Formula & Symmetry & Case & Method & Result \\
\hline
ZrIrZn & Cmcm & - & r2SCAN & calculated density 11.33 g/cm^3; energy above the convex hull of competing phases -118 meV atom⁻¹; crystal binding energy relative to isolated atoms 5.57 eV atom⁻¹; total DOS at the Fermi energy 0.37 per eV per atom \\
tetragonal silver zinc indium telluride AgZnInTe$_{3}$ & No. 122 & (110) slab & r2SCAN+rVV10 & specific surface energy 0.39 J/m2 \\
huntite-type yttrium gallium borate & - & - & TASK & theoretical difference between the minimum direct gap and the fundamental gap with the TASK functional 0.16 eV \\
trigonal hafnium tantalum telluride HfTa$_{2}$Te$_{6}$ & No. 162 & (0001) slab & r2SCAN+rVV10 & work function 4.61 eV \\